First-principles data

amorphous In-Ga-Zn oxide (In:Ga:Zn = 2:3:1), O atom (bonded to 1 In and 2 Ga at 1.85 to 2.08 Å), defect-free, quenched sample 3 / r²SCAN with semicore states (remark: such values missed their lab check; a learned potential made the glass) / ¹⁷O quadrupole coupling constant (C_Q): 4.65 MHz
amorphous InGaZnO_x (In/Ga/Zn molar ratio 1/4/1), O atom (bonded to 1 In, 2 Ga and 1 Zn; 2.43 Å from the defect) at interstitial H (charge -1; as H on metal; nearest metals Ga at 1.7 Å, Ga at 1.8 Å, Ga at 2.6 Å, Zn at 2.7 Å and In at 3.1 Å) / LAK on r²SCAN geometries (remark: such values missed their lab check; a learned potential made the glass; usually not the lowest form at this charge) / ¹⁷O quadrupole coupling constant (C_Q): -3.14 MHz
amorphous InGaZnO_x (In/Ga/Zn molar ratio 4/1/1), O atom (bonded to 3 In; 3.13 Å from the defect) at an O vacancy holding one H (charge -1; as H on metal; the missing O was bonded to 4 In; nearest metals In at 1.6 Å, In at 2.0 Å, In at 2.3 Å, In at 2.7 Å and In at 3.8 Å) / DFT-r2SCAN (remark: such values missed their lab check; a learned potential made the glass; it may ionize in a larger cell; metals trap two of the electrons, and in HSE06 such forms are almost never as stable as charge +1) / ¹⁷O quadrupole coupling constant (C_Q): 5.01 MHz / electric field gradient asymmetry parameter: 0.31
amorphous Ga-Zn oxide (Ga:Zn = 1:5), O atom (bonded to 1 Ga and 3 Zn; 3.31 Å from the defect) at an O vacancy with one H 2.4 Å away (charge -1; as H on metal; the missing O was bonded to 4 Zn; the metals nearest to the vacant site are Zn at 1.6 Å, Zn at 1.6 Å, Zn at 1.8 Å, Zn at 2.3 Å and Zn at 3.2 Å) / LAK on r²SCAN geometries (remark: such values missed their lab check; a learned potential made the glass; the structure isn't a minimum in HSE06; it may ionize in a larger cell; metals trap two of the electrons, and in HSE06 such forms are almost never as stable as charge +1) / ¹⁷O quadrupole coupling constant (C_Q): 2.33 MHz
amorphous InGaZnO_x (In/Ga/Zn molar ratio 10/1/1), O atom (bonded to 3 In; 3.38 Å from the defect) at interstitial H (charge -1; as H on metal; nearest metals Ga at 1.6 Å, In at 2.9 Å, In at 3.1 Å, Zn at 3.2 Å and In at 3.3 Å) / DFT-r2SCAN (remark: such values missed their lab check; a learned potential made the glass; the structure isn't a minimum in HSE06; usually not the lowest form at this charge) / ¹⁷O quadrupole coupling constant (C_Q): 3.12 MHz / electric field gradient asymmetry parameter: 0.38
amorphous InGaZnO_x (In/Ga/Zn molar ratio 2/1/3), O atom (bonded to 1 In, 1 Ga and 2 Zn; 2.84 Å from the defect) at an O vacancy (charge 0; the missing O was bonded to 3 In and 1 Zn; nearest metals In at 1.9 Å, Zn at 2.3 Å, In at 2.4 Å, In at 2.5 Å and Zn at 2.8 Å) / LAK on r²SCAN geometries (remark: such values missed their lab check; a learned potential made the glass; it may ionize in a larger cell) / ¹⁷O quadrupole coupling constant (C_Q): -2.17 MHz
a-InZnO (In:Zn = 1:2), O atom (bonded to 3 In and 1 Zn; to 2 In and 2 Zn without the defect; 2.63 Å from the defect) at interstitial H (charge -1; as H on metal; nearest metals Zn at 1.9 Å, In at 1.9 Å, Zn at 1.9 Å, Zn at 3.2 Å and Zn at 3.2 Å) / DFT-r2SCAN (remark: such values missed their lab check; a learned potential made the glass; usually not the lowest form at this charge; includes a lasting rearrangement of the glass) / ¹⁷O quadrupole coupling constant (C_Q): 2.07 MHz / electric field gradient asymmetry parameter: 0.69
a-InZnO (In:Zn = 5:1), O atom (bonded to 4 In at 2.10 to 2.54 Å), defect-free, quenched sample 4 / LAK on r²SCAN geometries (remark: such values missed their lab check; a learned potential made the glass) / ¹⁷O quadrupole coupling constant (C_Q): -2.05 MHz
amorphous In-Ga oxide (In:Ga = 2:1), O atom (bonded to 2 In and 1 Ga; 3.89 Å from the defect) at an O vacancy (charge 0; the missing O was bonded to 1 In and 2 Ga; nearest metals Ga at 1.7 Å, Ga at 2.0 Å, In at 2.4 Å, In at 2.9 Å and Ga at 3.7 Å) / DFT-r2SCAN (remark: such values missed their lab check; a learned potential made the glass; it may ionize in a larger cell) / ¹⁷O quadrupole coupling constant (C_Q): 5.47 MHz / electric field gradient asymmetry parameter: 0.11
amorphous In-Ga oxide (In:Ga = 1:5), O atom (bonded to 3 Ga at 1.85 to 1.89 Å) (the lower in coupling of 2 such), defect-free, quenched sample 4 / LAK on r²SCAN geometries (remark: such values missed their lab check; a learned potential made the glass) / ¹⁷O quadrupole coupling constant (C_Q): 4.83 MHz
amorphous InGaZnO_x (In/Ga/Zn molar ratio 2/1/1), O atom (bonded to 1 In, 1 Ga and 1 Zn; 3.01 Å from the defect) at an O vacancy with one H 3.1 Å away (charge -1; as H on metal; the missing O was bonded to 1 Ga and 2 Zn; the metals nearest to the vacant site are Zn at 1.6 Å, Ga at 1.6 Å, Zn at 2.2 Å, Zn at 2.6 Å and In at 3.3 Å) / LAK on r²SCAN geometries (remark: such values missed their lab check; a learned potential made the glass; the structure isn't a minimum in HSE06; it may ionize in a larger cell; metals trap two of the electrons, and in HSE06 such forms are almost never as stable as charge +1) / ¹⁷O quadrupole coupling constant (C_Q): 3.78 MHz
amorphous InGaZnO_x (In/Ga/Zn molar ratio 1/3/2), O atom (bonded to 1 Ga and 2 Zn; 3.01 Å from the defect) at interstitial H (charge +1; as a hydroxyl; nearest metals Zn at 2.4 Å, In at 2.5 Å, Zn at 2.6 Å, Ga at 2.8 Å and Zn at 3.5 Å) / HSE06 on r²SCAN geometries (remark: such values missed their lab check; a learned potential made the glass) / ¹⁷O quadrupole coupling constant (C_Q): 4.86 MHz
a-InGaO (In:Ga = 3:1), O atom (bonded to 3 In; 2.54 Å from the defect) at an O vacancy with one H 2.3 Å away (charge -1; as H on metal; the missing O was bonded to 4 In; the metals nearest to the vacant site are Ga at 1.6 Å, In at 2.2 Å, In at 2.3 Å, In at 2.6 Å and In at 3.7 Å) / LAK on r²SCAN geometries (remark: such values missed their lab check; a learned potential made the glass; it may ionize in a larger cell; metals trap two of the electrons, and in HSE06 such forms are almost never as stable as charge +1) / ¹⁷O quadrupole coupling constant (C_Q): 4.61 MHz
a-GaZnO (Ga:Zn = 2:1), O atom (bonded to 2 Ga and 1 Zn; 2.85 Å from the defect) at an O vacancy holding one H (charge -1; as H on metal; the missing O was bonded to 3 Ga; nearest metals Ga at 1.7 Å, Ga at 1.8 Å, Ga at 2.2 Å, Zn at 2.9 Å and Ga at 3.1 Å) / LAK on r²SCAN geometries (remark: such values missed their lab check; a learned potential made the glass; metals trap two of the electrons; the sign means little, as η is near 1) / ¹⁷O quadrupole coupling constant (C_Q): 4.07 MHz
a-In2O3, O atom (bonded to 4 In; 2.98 Å from the defect) at an O vacancy holding one H (charge +1; as H on metal; the missing O was bonded to 4 In; nearest metals In at 2.3 Å, In at 2.4 Å, In at 2.5 Å, In at 2.6 Å and In at 3.5 Å) / HSE06 on r²SCAN geometries (remark: such values missed their lab check; a learned potential made the glass) / ¹⁷O quadrupole coupling constant (C_Q): -2.98 MHz
amorphous InGaZnO_x (In/Ga/Zn molar ratio 5/1/6), O atom (bonded to 2 In and 2 Zn; 2.99 Å from the defect) at an O vacancy (charge 0; the missing O was bonded to 3 In and 1 Zn; nearest metals Zn at 1.6 Å, In at 2.1 Å, In at 2.3 Å, In at 2.8 Å and In at 2.9 Å) / DFT-r2SCAN (remark: such values missed their lab check; a learned potential made the glass) / ¹⁷O quadrupole coupling constant (C_Q): 3.76 MHz / electric field gradient asymmetry parameter: 0.25